* BaSr2WO6 (space group I-4): hybrid DFT (HSE06) theoretical smallest direct band-gap energy E_g,dir 4.59 eV
* Fe2Mn3O2F8 (space group Pbcn): r2SCAN+U formation energy -2.63 eV atom⁻¹
* Ca3H4Te (space group P4/mmm): hybrid DFT (HSE06) theoretical E_g 1.19 eV
* TlSbSeS (space group Pm): r2SCAN+rVV10 cell volume per atom 28.0 Å^3/atom